When the (001) surface of tetragonal FeGeMn2 (space group I-4m2, No. 119) is calculated with r2SCAN meta-GGA, the γ_surf is 1.7 J m-2. We ran r²SCAN+rVV10 on monoclinic AsMoNaS (space group Pm, No. 6) and found that its ρ is 5.20 g/cm^3 and its atomization energy per atom is 4.06 eV atom⁻¹. We ran r²SCAN, harmonic on cubic MnTa (space group Pm-3m, No. 221) and found that its frequency of the lowest-lying optic mode at the Brillouin-zone centre (r²SCAN, imaginary taken as negative) is 234 1/cm, its highest zone-centre mode frequency from r²SCAN, neglecting LO–TO splitting is 234 1/cm, its lowest phonon frequency at cell-doubling wave vectors from r2SCAN (negative values denote imaginary modes) is 103 1/cm, its largest imaginary phonon frequency (r2SCAN, given as negative, 0 if none) is 0 1/cm, its r²SCAN maximum phonon frequency ω_max is 314 1/cm and its mode-averaged phonon frequency ω_avg from the r2SCAN meta-GGA is 208 1/cm. When the (011) surface of triclinic AlCo3NiSi3 (space group P1, No. 1) (no spin) is calculated with r2SCAN meta-GGA, the γ_surf is 2.3 J m-2.